{"compound": "Mg2Cd4Se3Te3", "space_group": "P3m1", "system": "-1.6% [11-20] uniaxial strain", "method": "GGA-PBEsol", "computed minimum direct band gap [eV]": 0.351}